NbPd3Se4 (space group P-43m) was studied in r2SCAN+rVV10, where its colour parameter L* equals 57, its a* value equals -5, its CIELAB b* equals -10 and its chroma C* equals 11.

Within r²SCAN, tetragonal La2Pt3Al4Si (space group P-4m2) is found to have a colour parameter L* of 77, an a* value of 3, a CIELAB b* of 2 and a chroma C* of 3.

Y6In2BO (space group Fm-3m) was studied in r²SCAN, where its colour parameter L* equals 76, its a* value equals -6, its CIELAB b* equals 2 and its chroma C* equals 6.

Within r²SCAN, antiperovskite Ti3TlN is found to have a colour parameter L* of 77, an a* value of -4, a CIELAB b* of -2 and a chroma C* of 5.

hexagonal Ca3IrAl3Ge2 (space group P-62m) was studied in r²SCAN, where its colour parameter L* equals 75, its a* value equals -4, its CIELAB b* equals 2 and its chroma C* equals 4.

tetragonal PdSn4 (space group P4/nbm) was studied in r²SCAN, where its colour parameter L* equals 89, its a* value equals -1, its CIELAB b* equals 3 and its chroma C* equals 3.

Ba2LaAl2As4 (space group C2/m) was studied in r2SCAN+rVV10, where its colour parameter L* equals 63, its a* value equals 0.00, its CIELAB b* equals -4 and its chroma C* equals 4.

tetragonal CaPd4Bi2 (space group P4_2/mnm) was studied in r²SCAN, where its colour parameter L* equals 81, its a* value equals 3, its CIELAB b* equals 9 and its chroma C* equals 9.